DFT results

- InAlP2 [P-4m2], B on P's site: DD-RSH-CAM (remark: this charge state isn't settled) closest boron–phosphorus distance, charge state +4 1.93 Å, boron displacement from the lattice site in the +4 charge state 2.89 Å, closest boron–aluminum distance, charge state +1 2.20 Å, boron displacement from the lattice site in the +1 charge state 0.21 Å